Calculations on Zr4TiZn (Cmmm) with r2SCAN meta-GGA yield a states at the Fermi level of 0.84 per eV per atom.
Calculations on CrGeRh2 (Fm-3m, #225) with r2SCAN meta-GGA yield a states at the Fermi level of 0.48 per eV per atom.
Calculations on Cu2Mg8Rh (C2/m, #12) with r2SCAN meta-GGA yield a states at the Fermi level of 0.34 per eV per atom.
With r²SCAN+U, we obtain for Sr4NiRh3O12 (Im-3m) a states at the Fermi level of 0.29 per eV per atom.
With r2SCAN meta-GGA, we obtain for B4NbV (Immm, #71) a states at the Fermi level of 0.28 per eV per atom.
Calculations on Co2Fe2GeSiV2 (P-4m2, #115) with r2SCAN meta-GGA yield a states at the Fermi level of 0.30 per eV per atom.
Calculations on Ir2NiZn (C2/m, #12) with r2SCAN meta-GGA yield a states at the Fermi level of 0.76 per eV per atom.
With r2SCAN meta-GGA, we obtain for Au8Ga4La (I4/mmm, #139) a states at the Fermi level of 0.34 per eV per atom.